orthorhombic CsF6LaPb in Imm2, (110) face by r2SCAN => E_surf 0.2 J/m^2